AlScCu2O4 (space group P-3m1) by HSE06 => computed minimum direct energy gap 3.735 eV
NiRu2CoSi4 (space group Pm) by PBE => electronic DOS in a window of about ±0.2 eV centered on the Fermi energy 0.321 states/eV per atom, spin polarisation of the electronic states near the Fermi level 1.98 %, largest local spin magnetic moment μ_spin 0.338 μB
Au2RbBr3 (space group Cmcm) by LDA (remark: doubtful: it includes the strain energy of another functional's geometry) => ΔHf -0.67 eV atom⁻¹
BiSbSeTe2 (space group C2/m), ordered, space group C2/m, 56% unlike pairs by PET-OMAD-S+D3(BJ) (machine-learned potential) => volume 28.9 Å3/atom